crystal; case; functional; atomic spin population (Voronoi partitioning) [electrons]
diamond cubic Si; substitutional Mg atom, charge 0, spin 1, about C3v symmetry, nucleus: Si with 4 Si at 2.35 to 2.36 Å, 5.81 Å from the atom with the most spin, mean of 6 alike; r2SCAN on HSE06 geometries; 0.016